Simulation summary

[DFT-LDA] CdHgS2 (P-4m2), (100) surface, 6.2 Å film: electron affinity = 4.64 eV
[rVV10] magnesium diiodide (R-3m, rhombohedral), ultrathin sheet, 3-layer slab: electron affinity = 3.11 eV
[PBEsol+D3] NaAuC₂(110) (P4/mmm, tetragonal), d_slab = 13.1 Å: electron affinity = 4.00 eV
[HISS] SbAsO3, neutral Sb vacancy in a sheet, 30-atom cell (remark: doubtful): electron affinity = 5.25 eV